{"formula": "triclinic Cu₂ZnGeS₂TeSe", "sg": "P1", "xc": "PET-OMAD-S (machine-learned potential)", "volume [Å³/atom]": 20.8}
{"formula": "tetragonal Nb-V-Ru compound NbVRu₂ (1 1 0)", "sg": "P4/mmm", "case": "t_film = 6.2 Å", "xc": "DFT (LDA)", "computed band gap [eV]": 0.00}
{"formula": "SrAlSiH", "case": "(112̄0)-oriented film, slab thickness of about 8 Å", "xc": "rev-vdW-DF2", "electron affinity [eV]": 3.75}
{"formula": "monoclinic ordered Cd₀.₆Hg₀.₄Se₀.₆S₀.₄", "sg": "Cm", "xc": "Stillinger-Weber (force field)", "bulk modulus [GPa]": 57}
{"formula": "rhombohedral potassium bismuth telluride KBiTe₂ (112̄0)", "sg": "R3̄m", "case": "t_film = 9.0 Å", "xc": "TM", "remark": "doubtful: it includes the strain energy of another functional's geometry", "surface energy [J/m2]": 0.35}
{"formula": "monoclinic Ca-Ag compound Ca₅Ag", "sg": "C2/m", "xc": "DFT-PBEsol", "formation energy [eV/atom]": -0.07}
{"formula": "Pt8Ni", "sg": "I4/mmm", "xc": "MEAM (force field)", "elastic constant C44 [GPa]": 81.05, "Poisson's ratio (Hill average)": 0.388, "longitudinal speed of sound in a polycrystal [km/s]": 4.237, "transverse speed of sound in a polycrystal [km/s]": 1.813, "elastic Debye temperature [K]": 249.4}
{"formula": "rhombohedral B₄P₂AsSb (112̄0)", "sg": "R3m", "case": "t_film = 8.4 Å", "xc": "HISS", "computed smallest direct gap [eV]": 1.580}
{"formula": "tetragonal strontium ruthenium oxide Sr₂Ru₂O₇", "sg": "I4₁/amd", "case": "point defect Cl_O (next to 4 Sr), site fraction 1/28", "xc": "MACE-MPA-0 (machine-learned potential)", "substitution energy [eV]": 1.57}
{"formula": "rhombohedral Mg-Ag compound Mg₄Ag₃", "sg": "R3̄", "case": "point defect Vac_Mg× (next to 6 Ag and 8 Mg), 28 atoms/cell", "xc": "DFT-r2SCAN", "largest shift of a host atom [Å]": 0.180}
{"formula": "Z-phase NbCrN", "case": "point defect N_Cr×, 24 atoms/cell", "xc": "DFT-PBEsol", "density of states within about 0.4 eV of the Fermi level [states/eV per atom]": 0.484}
{"formula": "orthorhombic Sr₂TaNO₃", "sg": "Cmcm", "xc": "DFT (LDA)", "remark": "doubtful", "hole mass (harmonic mean over directions) [m_e]": 0.395}
{"formula": "orthorhombic Pd-Sn compound Pd₂Sn (0 1 0)", "sg": "Pnma", "case": "t_film = 6.5 Å", "xc": "DFT-PBEsol", "surface energy [J/m2]": 1.29}
{"formula": "monoclinic cobalt titanium rhodium selenide CoTiRhSe₄ (0 1 0)", "sg": "Cm", "case": "t_film = 3.5 Å", "xc": "DFT-HSE06", "ionization energy [eV]": 5.88}
{"formula": "triclinic ordered W₀.₂₅Mo₀.₇₅Se₀.₇₅Te₁.₂₅", "sg": "P1", "case": "point defect S_Te (site 2 of 5), site fraction 1/10", "xc": "DFT-r2SCAN", "remark": "doubtful: it includes the strain energy of another functional's geometry", "substitution energy [eV]": -1.06}
{"formula": "V5Ru6Zn", "sg": "Cmmm", "xc": "DFT-PBEsol", "remark": "without LO-TO splitting", "highest zone-center phonon frequency [cm-1]": 293}
{"formula": "monoclinic HfTaS₂Se₂", "sg": "C2/m", "case": "two-dimensional structure, 1 monolayer", "xc": "r²SCAN+D3(BJ)", "formation energy [eV/atom]": -1.27}
{"formula": "rhombohedral LaTlSeTe (112̄0)", "sg": "R3m", "case": "t_film = 4.5 Å", "xc": "MVS", "ionization energy [eV]": 5.27}
{"formula": "K5CuSb2", "sg": "R-3m", "case": "(10-10) surface, 5.1 Å film", "xc": "BLYP", "remark": "doubtful: it includes the strain energy of another functional's geometry", "surface energy [J/m2]": 0.30}
{"formula": "orthorhombic CrAs₂ (chromium diarsenide)", "sg": "Pnn2", "xc": "DFT-r2SCAN", "largest spin moment on one atom [μB]": 2.673}
{"formula": "Ge3Si2", "sg": "Imm2", "case": "neutral Ge vacancy (site 3 of 6), 30-atom cell, Ge-rich", "xc": "DFT-HSE06", "remark": "doubtful: it includes the strain energy of another functional's geometry", "formation energy [eV]": 3.82}
{"formula": "orthorhombic Ta-W-Mo compound Ta₃W₂Mo", "sg": "Cmmm", "case": "point defect Mo_Ta× (next to 2 Mo and 6 W), 36-atom supercell, elemental reference states", "xc": "r²SCAN+SOC", "remark": "doubtful: it includes the strain energy of another functional's geometry", "formation energy [eV]": 0.00}
{"formula": "TaNi", "sg": "P63/mmc", "xc": "TM", "density of states within about 0.4 eV of the Fermi level [states/eV per atom]": 1.103}
{"formula": "cubic Mo-Al compound MoAl (0 0 1)", "sg": "Fd3̄m", "case": "t_film = 6.2 Å", "xc": "TM", "work function [eV]": 4.00}
{"formula": "rhombohedral ordered Hf₀.₂₅Zr₀.₂₅Ti₀.₅N", "sg": "R3̄m", "case": "point defect Zr_Ti×, 32 atoms/cell", "xc": "DFT-PBEsol", "density of states within about 0.4 eV of the Fermi level [states/eV per atom]": 0.363}
{"formula": "rhombohedral mercury lead oxide HgPbO₃ (112̄0)", "sg": "R3̄", "case": "t_film = 8.7 Å", "xc": "DFT-r2SCAN", "surface energy [J/m2]": 0.79}
{"formula": "Cu3Au-type PtCu₃ (3 1 1)", "case": "t_film = 4.4 Å", "xc": "DFT-r2SCAN", "work function [eV]": 4.96}
{"formula": "rhombohedral Sr-Pt-Al compound SrPtAl₂ (112̄0)", "sg": "R3̄m", "case": "t_film = 4.3 Å", "xc": "MGGAC", "density of states within about 0.2 eV of the Fermi level [states/eV per atom]": 0.560}
{"formula": "Ge3Si5C6", "sg": "P1", "case": "S substituting for C (site 6 of 6), 1 in 12", "xc": "DFT-r2SCAN", "lattice constant a [Å]": 3.231, "lattice constant b [Å]": 5.698, "lattice constant c [Å]": 10.27, "mean distance from the doped site to its 4 nearest neighbours [Å]": 2.321, "change in volume per atom [%]": 4.357}
{"formula": "orthorhombic vanadium silicide V₅Si (1 0 0)", "sg": "Cmmm", "case": "t_film = 4.1 Å", "xc": "SevenNet-0 (machine-learned potential)", "surface energy [J/m2]": 2.70}
{"formula": "AgAuS", "sg": "P21/m", "case": "Te substituting for S, 1 in 12", "xc": "r²SCAN+D3(BJ)", "lattice constant a [Å]": 4.148, "lattice constant b [Å]": 5.945, "lattice constant c [Å]": 5.738, "mean distance from the doped site to its 4 nearest neighbours [Å]": 2.657, "change in volume per atom [%]": 2.344}
{"formula": "orthorhombic calcium gallium aluminum sulfide CaGaAlS₄", "sg": "Cmcm", "case": "point defect Sᵢ×, 56-atom supercell, elemental reference states", "xc": "rev-vdW-DF2", "remark": "doubtful: it includes the strain energy of another functional's geometry", "formation energy [eV]": 0.88}